DFT results

HfZrPt₂Cu₂In₂ (P-4m2); r2SCAN meta-GGA; enthalpy of formation: -0.65 eV/atom
Ag₂HgSeCl₂ (Cmc2₁); r2SCAN+rVV10; enthalpy of formation: -0.52 eV/atom
YZn5 (P6/mmm); r2SCAN meta-GGA; N_4d(E_F) of Y in states/(eV·Y atom): 1.16; N_3d(E_F) of Zn in states/(eV·Zn atom): 0.009
LiLa₂Fe₂Po₂O₁₂ (P3); r2SCAN+U; conduction-band effective mass: 1.70 m_e
Sr₄Pd₂Au (Cm); r2SCAN meta-GGA; calculated electronic band gap E_g with SOC included: 0.00 eV
Tl₂MnBr₄Cl (P4/mmm); r2SCAN+U+rVV10; Mn spin moment magnitude (with SOC): 4.02 μB; total m_s (with SOC): 4.01 μB per formula unit
SrNiSn (P4/nmm); r2SCAN meta-GGA; Im ε_inter at ħω = 0.5 eV: 40; Im ε_inter at ħω = 0.75 eV: 11; Im ε_inter at ħω = 1 eV: 10; Im ε_inter at ħω = 1.25 eV: 8.9; Im ε_inter at ħω = 1.5 eV: 21; Im ε_inter at ħω = 2 eV: 12
CuAu-type InGaAs₂; r2SCAN+rVV10; modulus of the gallium nuclear quadrupole coupling e²Qq/h: 5.51 MHz; Ga NQR frequency ν_NQR (highest line): 2.76 MHz; As-site V_zz: -3.22 ×10²¹ V/m²; As quadrupolar asymmetry parameter η_Q: 0.66; modulus of the arsenic nuclear quadrupole coupling e²Qq/h: 24.2 MHz; As NQR frequency ν_NQR (highest line): 13.0 MHz
Ca₅Si₂As₆ (Pbam); r2SCAN meta-GGA; average net Bader charge per Ca atom: 1.43 e; average net Bader charge per Si atom: 0.85 e; average net Bader charge per As atom: -1.47 e
LaTa₄O₁₂ (Im-3m); r2SCAN meta-GGA; saturation magnetization: 0.047 T; degree of spin polarisation at the Fermi energy: -74 %
Ca₂ZnSn (P2₁/m); r2SCAN meta-GGA; colour parameter L*: 80; CIELAB a*: 2; CIELAB b*: 4; C*_ab: 4
C6H2Cl3NO2 (P-1); r2SCAN+rVV10 shifted to the HSE06 gap; static index of refraction (electronic only): 1.87; ε_inf: 3.49; index of refraction at 589 nm: 1.94; birefringence Δn at long wavelengths: 0.346; Δn(589 nm): 0.412; V_d: 14
Na2CeCoF8 (P2/m); HSE06 hybrid DFT; calculated E_gap: 1.81 eV
CaPtAl₃ (Pnma); r2SCAN meta-GGA; atomic volume: 19.3 Å^3/atom
C₁₄H₁₄Cl₂CuN₂O₂ (P-1); r2SCAN+rVV10; N-site V_zz: -6.29 ×10²¹ V/m²; N quadrupolar asymmetry parameter η_Q: 0.20; modulus of the nitrogen nuclear quadrupole coupling e²Qq/h: 3.11 MHz; N NQR frequency ν_NQR (highest line): 2.49 MHz; Cu-site V_zz: -13.6 ×10²¹ V/m²; Cu quadrupolar asymmetry parameter η_Q: 0.18
AcSeI (P4/nmm); r2SCAN+rVV10; hole effective mass in the ab plane: 1.3 m_e; c-axis hole effective mass: 0.56 m_e
CsC₂AsH₆Se₂ (C2/c); r2SCAN with spin–orbit coupling; VB spin splitting: 0.00 meV; coefficient α of the SOC-induced valence-band spin splitting: 0.00 eV Å; spin splitting of the conduction band: 0.00 meV; spin-splitting strength α in the conduction band: 0.00 eV Å
Zn(O₂)Cl₂ (P-1); r2SCAN+rVV10; electron mass parallel to the b-axis: 4.9 m_e
Nb₃Ag₂ (I4/mmm); r2SCAN meta-GGA; Drude plasma frequency: 4.58 eV; rms Fermi velocity ⟨v_F²⟩^(1/2): 4.58 ×10⁵ m/s; product of electrical resistivity ρ and carrier mean free path λ: 11.5 ×10⁻¹⁶ Ω m²; plasma frequency along the direction where it is lowest: 4.18 eV; maximum plasma energy ħω_p: 4.76 eV; ρλ along the most favorable axis: 10.6 ×10⁻¹⁶ Ω m²
Ba3Al2SnGe (Imm2); r2SCAN meta-GGA; bulk modulus: 35 GPa
Nb₂Pd₆Pt (C2/m); r2SCAN meta-GGA; mean interband ε″ (800–2500 nm): 51
ZnBeS₂ (I-42d); r2SCAN meta-GGA; d_NN(Be–S): 2.12 Å; d_NN(Zn–S): 2.32 Å
Ba₃BAsS₇ (Pnma); r2SCAN+rVV10; energy separation between the two highest valence bands: 0.00 eV
CsAgIrF₆ (C2); r2SCAN meta-GGA; depth of the other spin channel's band edge below the valence band maximum: 0.22 eV; opposite-spin conduction band edge above the CBM: 2.58 eV